{"compound": "tetragonal TaEuO2N", "space_group": "P4/mmm, no. 123", "method": "r²SCAN", "volume [Å³ per atom]": 13.1}
{"compound": "cubic CrPSe", "space_group": "P213, no. 198", "method": "GGA-PBE", "volume [Å³ per atom]": 17.8}
{"compound": "monoclinic mercury(I) nitrite", "space_group": "P21/c, no. 14", "method": "r2SCAN+rVV10", "volume [Å³ per atom]": 16.1}
{"compound": "CaAg2ZrF8", "space_group": "I-4", "method": "r²SCAN", "volume [Å³ per atom]": 14.0}